r²SCAN ΔSCF on r²SCAN+rVV10 geometries run on distorted, bare (100) slab of cubic TaN, C atom (bonded to H and 2 C, and to Ta of the surface) of intact adsorbed acetylacetone (enol), adsorbed at an areal density of 0.65/nm² (remark: not checked against measurements; the thin slab distorts; the surface is metastable, as it has a lower form; the slab is probably too thin, so it may be 0.4 eV off; at best metastable, as a reacted form is lower) finished: core-level C 1s binding-energy shift (relative to C bonded to H and 2 C in gaseous Hacac, after adding the adsorbate-free surface's work function) = -2.11 eV, initial-state part of the C 1s shift (relative to C bonded to H and 2 C in gaseous Hacac, after adding the adsorbate-free surface's work function) = 0.54 eV, final-state (screening) part of the C 1s shift (relative to C bonded to H and 2 C in gaseous Hacac, after adding the adsorbate-free surface's work function) = -2.65 eV
r²SCAN-D4//ωB97X-D3(BJ) run on gaseous Ni(CO)(N2), name: carbonyl(dinitrogen)nickel (remark: not checked against measurements; the double hybrid and the other functionals disagree) finished: IE_v = 8.07 eV, adiabatic IE = 8.08 eV, vertical first electron affinity = 0.50 eV, EA_adiab = 0.77 eV, VDE (anion) = 0.82 eV
scalar-relativistic r²SCAN run on isolated system of one neutral yttrium atom and one neutral barium atom, lowest-lying state found, central collision (b = 0), energy in the centre-of-mass frame (remark: not checked against measurements) finished: internuclear separation at closest approach for E = 1000 eV = 0.706 Å, internuclear separation at closest approach for E = 3000 eV = 0.503 Å
r²SCAN+rVV10 run on zinc-blende GaSb, Na interstitial (Na(i)) finished: QTAIM charge of the Na atom with the defect in the +1 charge state = 0.80 e
harmonic transition-state theory on rev-vdW-DF2 run on reaction Si2* → 2 Si* on Si-terminated PtSi(011) (axes b < a < c) (remark: this method missed its lab check on barriers) finished: log10 k_f(200 °C) in s⁻¹ = 6.9, log10 k_f(300 °C) in s⁻¹ = 8.0, log10 k_f(400 °C) in s⁻¹ = 8.7, log10 of the reverse reaction rate per site in s⁻¹ at unit coverages and 300 °C = 10.1
PBEsol run on cubic Cu (Fm-3m, No. 225), randomly distributed N interstitials, c = 12.0/100 per lattice site finished: RMS atomic displacement from lattice sites = 0.12 Å, largest principal strain against the perfect crystal at equal volume (in any cell, uncertain by up to 2 points) = 0.4 %, average interstitial–Cu coordination number = 6
scalar-relativistic r²SCAN run on isolated system of one neutral phosphorus atom and one neutral silver atom, lowest unrestricted SCF solution located finished: total spin squared ⟨S²⟩ at an interatomic distance of 0.25 Å = 2.01, total spin squared ⟨S²⟩ at an interatomic distance of 0.3 Å = 2.01, total spin squared ⟨S²⟩ at an interatomic distance of 0.35 Å = 0.00, total spin squared ⟨S²⟩ at an interatomic distance of 0.4 Å = 0.00, total spin squared ⟨S²⟩ at an interatomic distance of 0.45 Å = 0.00, total spin squared ⟨S²⟩ at an interatomic distance of 0.5 Å = 0.00
r²SCAN on r²SCAN+rVV10 geometries run on unsupported (111) nanosheet comprising 5 cationic layers of orthorhombic Pca21-Hf0.5Zr0.5O2, polar c axis, layer-by-layer Hf/Zr ordering, 4 adsorbed HF per face per 45 Å² surface unit cell (remark: not checked against measurements; some molecules are loosely bound and turn easily; sensitive to the arrangement of H) finished: vacuum level (VL) offset of the +P face with respect to the −P face = -3.24 eV
PBEsol run on α-cristobalite SiO2(101) with 4.9 OCH3 per nm², band of the Si-O stretch of O bonded to C and Si (mixed with the motion of the slab's own bonds; O-C stretch of CH3 bonded to O; 8 modes per cell), 1.6 nm² cell (remark: not checked against measurements; less sure, as it couples to atoms that were held) finished: surface-normal component of the infrared intensity per cell = 190 km/mol
r²SCAN+rVV10 run on PH3 on the OH/H-terminated Si0.5Ge0.5(100) surface (OH on each dimer's Si, H on its Ge, on alternate sides of the row), not dissociated, surface concentration 0.82E14 cm-2 (remark: one random arrangement of the alloy) finished: q_ads (Bader, net) = 0.04 e, vacuum level shift upon adsorption = -0.19 eV
transition-state theory on optB88-vdW//r²SCAN+rVV10 run on amorphous Al2O3 with 7.2 OH per nm², MoO2Cl2 adsorbed on a full inhibitor layer of bis(dimethylamino)dimethylsilane (bound by SiMe2(NMe2)2 + H* → SiC4H12N* + C2H7N; 1.8 per nm²), less one molecule per cell,, 1.11 nm² cell, gas at 10 Pa (remark: not checked against measurements; one patch of a glass that a learned potential made; the slab has a lower form; with estimated vibrations) finished: log10 of the equilibrium fractional coverage by the intact molecule at 400 °C, ignoring reactions = -3.4
r²SCAN+rVV10 run on rock salt Al0.67Sc0.33N with Mg on 2.08% of the cation sites and Ti on 2.08% of the cation sites, stress-free, one quasi-random Al30Sc16TiMgN48 cell finished: effective coordination number of aluminum = 5.8, average bond length of Al = 2.071 Å, effective coordination number of scandium = 5.9, average bond length of Sc = 2.163 Å, effective coordination number of magnesium = 5.9, average bond length of Mg = 2.153 Å
r2SCAN run on non-crystalline InGaZnO4 formed by cooling at 3 kelvin per picosecond, O atom (bonded to 3 In; 3.68 Å from the defect) at an O vacancy (charge 0; the missing O was bonded to 1 In, 1 Ga and 1 Zn; nearest metals Ga at 1.5 Å, Zn at 1.8 Å, In at 1.8 Å, In at 3.4 Å and Zn at 3.4 Å) (remark: not checked against measurements; a learned potential made the glass; with the core hole its sign may differ) finished: O 1s XPS binding energy shift (initial-state approximation) referenced to the mean of all O sites in the defect-free film = -0.68 eV, defect-induced initial-state shift in the O 1s binding energy of the same atom = 0.04 eV
r2SCAN run on amorphous In-Ga-Zn oxide (In:Ga:Zn = 4:2:3), O atom (bonded to 2 In and 1 Zn at 1.94 to 2.16 Å), defect-free, quenched sample 1 (remark: such values missed their lab check; a learned potential made the glass; the sign means little, as η is near 1) finished: ¹⁷O quadrupolar coupling constant C_Q = 3.00 MHz, EFG asymmetry parameter η = 0.92
HSE06 run on SiO2 on strain-relaxed Si0.75Ge0.25(001), Si atom (bonded to 4 O at 1.60 to 1.62 Å; 5.6 Å into the amorphous SiO2 from the interface) in a stack (remark: one small model of the interface; the alloy is an ordered stand-in) finished: net charge on Si from ground-state IAO population analysis = 1.85 e
r²SCAN molecular dynamics run on clean (-111) surface of monoclinic HfO2, one impact of a neutral 50 eV Ar atom, incident along the normal, aimed at a point 0.1 Å from the highest atom, which is O, on a line that passes 0.10 Å from O at the top and 1.82 Å from Hf 0.9 Å below the top, slab at 0 K (remark: one trajectory, not a mean) finished: kinetic energy of the remaining atoms at the end of the simulation (302 fs) = 16.12 eV, final ΔE_pot (t = 302 fs) = 19.19 eV, energy transferred to the surrounding solid, modelled by damping, over the full 302 fs trajectory = 13.84 eV